According to r2SCAN on HSE06 geometries, Cr_i in α-Ge (at the measured lattice, charge +1, spin 5/2, about Td symmetry) has a total net spin on chromium atoms of 4.08 electrons and a total net spin on germanium atoms of 0.91 electrons.
According to r2SCAN on HSE06 geometries, Sn on Si's site next to interstitial Cr in diamond cubic Si in Fd-3m (charge +1, spin 5/2, about C2v symmetry) has a total net spin on chromium atoms of 3.77 electrons, a total net spin on silicon atoms of 1.18 electrons and a total net spin on tin atoms of 0.05 electrons.